Computed values

compound	symmetry	functional	calculated energy gap [eV]
triclinic C15H10BF2N3O2	P-1, triclinic	r2SCAN+rVV10	1.62
triclinic C14H12N2O	P-1, triclinic	HSE06 hybrid DFT	3.72
Nb2CuAl3	P63/mmc	r2SCAN meta-GGA	0.00
orthorhombic Cu4TeS3	Pmn21, orthorhombic	HSE06 hybrid DFT	0.00
orthorhombic Cs2Li2HfSe4	C222, orthorhombic	HSE06 hybrid DFT	3.41
orthorhombic Ca2Mg3Au9	C222, orthorhombic	r2SCAN meta-GGA	0.00
Rb6(AsF6)F6	R-3	HSE06 hybrid DFT	0.00
FeScF5	P21/c	r2SCAN+U	3.53